DFT results

Within DFT-r2SCAN, F on O's site in a stack of monoclinic HfO2(001) between Ti3AlC(001) electrodes (2.7 Å from the electrode's outer plane at interface 1, at a site bonded to 2 Hf + 1 Ti, 7.5×10¹³ per cm²) (remark: one site in one model; the defect moves or rebonds away from this site; not checked against measurements) is found to have a formation energy with EF at the electrode Fermi level, relative to F2 and O2 molecules of 0.70 eV.